## AuS$_2$I [C222$_1$]
rVV10 results
remark: without LO-TO splitting
top zone-centre optical mode: 578 cm^-1

## Ti$_2$V$_3$Fe [R$\bar{3}$m]
MACE-MPA-0 (machine-learned potential) results
remark: doubtful: it relaxed to a cell whose proportions differ from the given one's by over 8%
single-crystal elastic constant C44: 70.01 GPa
Hill-averaged Poisson ratio: 0.335
speed of sound (longitudinal, polycrystalline): 6.181 km s⁻¹
shear sound speed (polycrystalline): 3.080 km s⁻¹
θ$_D$ from elastic constants: 424.3 K

## ordered Ge$_{0.25}$Sn$_{0.625}$Si$_{0.125}$ [Cmm2], (001) biaxial strain, ε = -3%
SevenNet-0 (machine-learned potential) results
average volume per atom: 31.8 A^3/atom

## RbYO2 [P63/mmc]
r2SCAN meta-GGA results
remark: doubtful
m$_h$* (harmonic average over directions): 1.579 m₀